We ran r2SCAN+DMFT at 600 K with a fixed double counting, paramagnetic on tetragonal Co4FeGa2V (P4/mmm, #123) (double counting: fixed, bands: r2scan, kelvin: 600) and found that its DMFT bandgap Eg in the PM phase is 0.0 eV, its DMFT local moment m_loc on long timescales is 2.58 μ_B and its instantaneous on-site magnetic moment m_inst (DMFT) is 2.789 μ_B. We ran r²SCAN on the (01-14) trigonal Cu2GaSc3 surface (P-3m1, #164) and found that its work function is 3.82 eV. When Tl2MnGeTe4 (I-42m) is calculated with r2SCAN+rVV10, the magnetic moment per atom is 0.00 μB per atom. When hexagonal InPt2Y (P63/mmc, #194) is calculated with r2SCAN+rVV10, the modulus of elasticity in shear is 42 GPa and the E is 115 GPa. When orthorhombic AsCuGeSe (Pca21, #29) is calculated with HSE, the calculated direct gap Eg^dir is 0.70 eV and the calculated Eg^SOC is 0.64 eV. When the (10-11) Th2Zn17-type Al2Fe15Sm2 surface (R-3m, #166) is calculated with r²SCAN, the surface energy per unit area is 1.82 J/m^2. We ran r2SCAN+rVV10 on CaTiSiO5 (C2/c) and found that its magnetic moment per atom is 0.00 μB per atom. When the (102) surface of BeAl2SiN4 (I-42m) is calculated with r²SCAN, the surface energy per unit area is 2.59 J/m^2.